slab model of the monoclinic ZrO$_{2}$ ($\bar{1}$11) surface (P21/c, free-standing, 6 cation layers), bare, outermost cation layer doped with 1 La on Zr and 1 F on O sites per 44 Å² cell; r2SCAN+rVV10 (remark: this method missed its lab check); La segregation energy with respect to the middle of the slab (negative values favour segregation): -2.375 eV per La
amorphous SiOCN network in which 11% of the atoms are hydrogen (simulation cell Si$_{40}$O$_{40}$N$_{18}$C$_{10}$H$_{14}$), reaction Si-O + HBr → Si-Br + H-O of one molecule with one Si-O bond, lowest value found among bonds of this type; PBE0-D3(BJ) on r2SCAN+rVV10 geometries (remark: the same calculation in r2SCAN+rVV10 missed its lab check on reaction energies; the glass is a bond-switching model); net reaction energy E$_{rxn}$ (reference: molecule in vacuum and empty glass matrix, negative values favorable): -0.59 eV
interstitial H near the interface of SiO2 on Si(001), 2.7 Å into the amorphous SiO2 from interface 1, bonded to 1 O at charge +1, bonded to 1 Si at charge -1; TASK (remark: one site in one model; its depth differs with its charge; the same calculation in HSE06 missed its lab check); effective correlation energy U_eff at charge state 0: -1.00 eV
O diffusion along the symmetrical [1$\bar{1}$0] tilt boundary (Σ = 3, (111) boundary plane) in body-centred cubic Mo; PBEsol (remark: the same calculation in r2SCAN missed its lab check); E(substitutional O) − E(most stable O state there): 0.81 eV; relative energy of interstitial O, referenced to the most stable O state there: 0.00 eV
F-43m phase of SiGe with Mg-for-Si substitution at 6.25% of the Si positions (doping level 1.5×10²¹ cm⁻³), ordered alloy, periodic dopants in charge state q = 0, undoped lattice parameters from r2SCAN, w/o SOC; HSE06 on r2SCAN geometries (remark: not checked against measurements; its carriers are neither clearly free nor bound; the valence band edge is ill-defined); theoretical minority-spin in-gap impurity band centroid above the valence band edge: 0.20 eV; theoretical bottom of the dopant-induced minority-spin band in the bandgap, referenced to the top of the valence band: -0.04 eV; theoretical height of the minority-spin in-gap dopant band top above the VB edge: 0.71 eV; occupation of the minority-spin impurity band in the band gap: 13 %; Mg-projected weight of the in-gap impurity band (minority spin): 5 %; in-gap IB weight on the NN atoms of Mg (minority spin, ↓): 44 %
OH on F/H-terminated GaN(10$\bar{1}$0) (one F atop every surface Ga, one H atop every surface N), undissociated, 1.01 molecules/nm²; rev-vdW-DF2//r2SCAN+rVV10 (remark: not checked against measurements; a bond of the surface opens); ΔE$_{ads}$ (negative means binding): -0.81 eV
C at the Σ3 (110) twist grain boundary in bcc W, one solute atom per 0.85 nm²; r²SCAN (remark: not checked against measurements); energy to move an interstitial solute from bulk W to the free surface, solute as found on cleavage (negative if bound): -2.38 eV
InGaZnO4 (P2/m), Co on Ga's site, Ga and Zn ordered in rows, charge -1, spin 3/2, about Cs symmetry, nucleus: In with 6 O at 2.15 to 2.22 Å, 3.6 Å from the atom with the most spin, mean of 2 alike; HSE06 (remark: rough, as it's sensitive to the k-mesh; the isotropic part lacks core polarization); principal ¹¹⁵In hyperfine coupling constant of smallest magnitude: 4.15 MHz; intermediate-magnitude principal value of the ¹¹⁵In hyperfine tensor: 4.49 MHz; ¹¹⁵In hyperfine A-tensor eigenvalue with the largest absolute value: 5.71 MHz
inward diffusion of H at the stepped Rh(211) surface, the most weakly bound atom of an adsorbed layer of 15.5 H atoms/nm² (11 per cell), with the others left on the surface, from its most stable site on the surface to that up to 2.15 Å deep, no tunneling; RPBE + harmonic transition-state theory on rescaled rev-vdW-DF2 geometries and vibrations (remark: not checked against measurements); log₁₀ rate constant (s⁻¹) at 200 °C: 5.9; log₁₀ rate constant (s⁻¹) at 300 °C: 7.1; log₁₀ rate constant (s⁻¹) at 400 °C: 8.0
the reaction HCOOH* → CHOH* + O* on Ru(10-15) precovered with 1.8 PhEt per nm², 1.69 nm² cell, PhEt: ethylbenzene; rev-vdW-DF2; O–C distance in the transition state, breaking bond: 1.96 Å; imaginary frequency of the transition state (magnitude, rigid slab): 252 cm^-1; net charge on the adsorbate at the saddle point (Bader partitioning): -0.76 e; zero-point vibrational energy correction to the forward reaction barrier: -0.04 eV
gaseous TiO(OH)2, name: dihydroxooxotitanium; G0W0@ωB97X-D3(BJ)//ωB97X-D3(BJ) (remark: not checked against measurements); binding energy of the occupied level numbered 1 from the HOMO, degenerate sets counted once: 11.9 eV; binding energy of the occupied level numbered 2 from the HOMO, degenerate sets counted once: 11.9 eV; binding energy of the occupied level numbered 3 from the HOMO, degenerate sets counted once: 11.9 eV; binding energy of the occupied level numbered 4 from the HOMO, degenerate sets counted once: 12.5 eV; binding energy of the occupied level numbered 5 from the HOMO, degenerate sets counted once: 13.2 eV; binding energy of the occupied level numbered 6 from the HOMO, degenerate sets counted once: 16.9 eV
an O vacancy with added F near the interface of monoclinic HfO2(001) on amorphous SiO2, 0.5 Å into the monoclinic HfO2 from interface 2; r²SCAN (remark: one site in one model; a metastable level in HSE06; the same calculation in HSE06 missed its lab check); E(+1/0) − E$_{v}$, m-HfO$_{2}$: 3.20 eV
monoclinic As$_{2}$Se$_{3}$, substitutional vanadium impurity at the As site, 4e position, CN = 3 (Se), average neighbour distance 2.42 Å; HSE06 (remark: this method missed its lab check on levels); ZPL energy for hole capture by the -1 charge state: 1.29 eV; reorganization energy for hole capture by the q = -1 defect: 0.29 eV; mean phonon energy ħω for hole capture at q = -1: 22 meV; lower bound on the HR factor for hole capture at charge -1: 12.8; classical activation barrier to radiationless hole capture at a centre of charge -1: 0.88 eV; vertical emission energy for radiative hole capture by the -1 state: 1.00 eV
an O vacancy with added N near the interface of Al2O3 on As-terminated GaAs(001), 1.8 Å into the amorphous Al2O3 from interface 1, the upper As-terminated (001) face of GaAs against Al2O3; HISS (remark: one site in one model; shallow levels aren't counted); sole stable charge state within the GaAs band gap: -1 e
indium aluminum phosphide (InAlP$_{2}$) (P$\bar{4}$m2), substitutional Si impurity at the P site ($\mathrm{Si_{P}}$); HSE06; nearest-neighbour Si–Al distance, charge state +1: 2.44 Å; Si displacement from the ideal lattice site, charge state +1: 0.21 Å; nearest-neighbour Si–Al distance, charge state 0: 2.43 Å; Si displacement from the ideal lattice site, charge state 0: 0.11 Å; nearest-neighbour Si–Al distance, charge state -1: 2.41 Å; Si displacement from the ideal lattice site, charge state -1: 0.02 Å
interstitial O near the interface of amorphous SiO2 on amorphous InGaZnO4, 5.1 Å into the amorphous InGaZnO4 from interface 1, bonded to 1 O at charge +2, bonded to 1 Ga + 1 In + 1 Zn at charge 0; HSE06 (remark: one site in one model; its depth differs with its charge; this method missed its lab check); isotropic HFCC (17O) of the atom with the largest spin population, charge state +2: -42.6 MHz
reaction H2* + I* → HI* + H* on Sc/Si-terminated ScSi(010) (axes c < a < b); harmonic transition-state theory on optB88-vdW//rev-vdW-DF2 (remark: the same calculation in rev-vdW-DF2 missed its lab check on barriers); log10(k$_{f}$/s⁻¹) at 200 °C, per site at unit coverages: -8.5; log10(k$_{f}$/s⁻¹) at 300 °C, per site at unit coverages: -5.0; log10(k$_{f}$/s⁻¹) at 400 °C, per site at unit coverages: -2.6; log10 of the backward rate constant in site⁻¹ s⁻¹ at 300 °C and unit coverages: 12.1
antipolar orthorhombic Pbca ZrO$_{2}$ with 3.12% uncompensated O vacancies on the O sites, epitaxially constrained to the polar phase's +2% biaxially strained (001) plane, in its own most stable orientation, Zr$_{32}$O$_{62}$ cell; LDA (remark: not checked against measurements); relative energy with respect to the ferroelectric Pca2_1 film: -18.4 meV per formula unit
Ti(CH$_{3}$)Cl$_{3}$* dissociation to TiCl$_{3}$* and CH$_{3}$* on the silicon-terminated (021) surface of C49-phase TiSi$_{2}$ (a < c < b setting); harmonic transition-state theory on optB88-vdW//rev-vdW-DF2 (remark: the same calculation in rev-vdW-DF2 missed its lab check on barriers; an adsorbed state has a lower form, perhaps behind a barrier; DFT didn't follow the whole path); base-10 logarithm of the forward reaction rate constant in s⁻¹ at 200 °C: 6.3; base-10 logarithm of the forward reaction rate constant in s⁻¹ at 300 °C: 7.2; base-10 logarithm of the forward reaction rate constant in s⁻¹ at 400 °C: 7.9
hexagonal La2O3 (P-3m1), F on O's site next to Hf on La's site, charge -1, spin 1/2, on the O site with 6 La at a mean 2.73 Å, about C1 symmetry, nucleus: O with 4 La at 2.32 to 2.39 Å, 2.37 Å from the atom with the most spin; HSE06 (remark: the cell is far too small for this state); isotropic ¹⁷O HFCC: -2.48 MHz; uniaxial hyperfine constant b of the oxygen-17 nucleus (A∥ = a + 2b): -3.93 MHz; ¹⁷O NQCC: 0.92 MHz; η$_{Q}$: 0.68; N↑ − N↓ in the atom's Voronoi cell: 0.075 electrons; net p-electron spin within the atom's projector augmented-wave sphere: 0.015 electrons
N-substituted 2H-MoTe$_{2}$ (P63/mmc, 1.56% of Te replaced, N_N = 4.1×10²⁰ cm⁻³), non-SOC calculation, bulk layered phase, ordered array of charge-neutral dopants, undoped lattice constants from r2SCAN+rVV10; TASK on r2SCAN+rVV10 geometries (remark: not checked against measurements; its carriers are neither clearly free nor bound); doping-induced conduction band edge shift (aligned at the host cores): 0.046 eV; unfolded spectral weight of the conduction band minimum: 88 %; CBM weight on N: 0.1 %; difference in conduction band edge energy between spin channels (minority minus majority): 0.024 eV
As dangling bond with one As, one Ga and one In back-bond near the Al$_{2}$O$_{3}$/As-terminated In$_{0.5}$Ga$_{0.5}$As(001) interface, 1.4 Å into the In0.5Ga0.5As from interface 2, the lower As-terminated (001) face of In0.5Ga0.5As against Al2O3, total charge 0, reaction: As• + HF → As-F + H; RPBE (remark: one path at one site in one model; not checked against measurements); reaction energy for infinitely separated reactants and products: 2.25 eV
addition reaction MoO$_{2}$(acac)2 + N$_{2}$H$_{4}$ → MoO(NH$_{2}$NH)(acac)2(OH) in the gas phase, acac: acetylacetonate; ωB97X-D3(BJ); ΔS$_{rxn}$ at 298 K and 1 bar: -179.7 J/(mol K); ZPE contribution to the enthalpy of reaction: 6.2 kJ/mol
cyclo[CH$_{2}$CH$_{2}$CH$_{2}$CH$_{2}$CH$_{2}$CH$_{2}$CH$_{2}$CH](ads) → cyclo[CH$_{2}$CH$_{2}$CH$_{2}$CH$_{2}$CH$_{2}$CH$_{2}$CHCH](ads) + H(ads) on Al/Cu-terminated CuAl(001) (η2 phase, axes b < c < a); harmonic transition-state theory on RPBE//rev-vdW-DF2; base-10 logarithm of the forward reaction rate constant in s⁻¹ at 200 °C: 3.9; base-10 logarithm of the forward reaction rate constant in s⁻¹ at 300 °C: 5.6; base-10 logarithm of the forward reaction rate constant in s⁻¹ at 400 °C: 6.7; log10 of the backward rate constant in site⁻¹ s⁻¹ at 300 °C and unit coverages: 6.6